We ran DFT-r2SCAN on Y2PtSi [P2_1/m] and found that its resistivity × MFP, worst axis is 139 ×10⁻¹⁶ Ω m².
When ThSiS [I4/mmm] is calculated with DFT-r2SCAN, the resistivity × MFP, worst axis is 266 ×10⁻¹⁶ Ω m².
When Ca2Ag3InSn4 [P-4m2] is calculated with DFT-r2SCAN, the resistivity × MFP, worst axis is 139 ×10⁻¹⁶ Ω m².
We ran DFT-r2SCAN on Mg3Pd7P4 [C2/m] and found that its resistivity × MFP, worst axis is 27.3 ×10⁻¹⁶ Ω m².
When Y2NiAl6Si4 [R-3m] is calculated with DFT-r2SCAN, the resistivity × MFP, worst axis is 73.5 ×10⁻¹⁶ Ω m².
We ran DFT-r2SCAN on Ca3AgZn [P2_1/m] and found that its resistivity × MFP, worst axis is 27.3 ×10⁻¹⁶ Ω m².
When BaIrPdGa2 [P4/nmm] is calculated with DFT-r2SCAN, the resistivity × MFP, worst axis is 26.7 ×10⁻¹⁶ Ω m².
When ZrNi2Pt [Cmcm] is calculated with DFT-r2SCAN, the resistivity × MFP, worst axis is 60.2 ×10⁻¹⁶ Ω m².